Within hybrid DFT (HSE06), the Si vacancy near the interface of a SiO2 layer on 4H-SiC(1-100) (4H-SiC region, 1.9 Å from interface no. 1, 4 C in the site's first coordination shell) (remark: one site in one model; the defect moves or rebonds away from this site; its rebonding leaves an atom further out short of a bond) is found to have a net spin magnetic moment in charge state +2 of 0.00 Bohr magnetons and a shortest C-C distance across the vacancy in charge state +2 of 1.49 Å.